DFT results

Q: What does LAK give for ordered ScTa$_{0.5}$Nb$_{0.5}$O$_4$ (space group P$\bar{1}$) (remark: doubtful: it includes the strain energy of another functional's geometry)?
A: The ScTaO$_4$–ScNbO$_4$ mixing energy (P21/c endmembers as reference) is 0.192 meV per atom.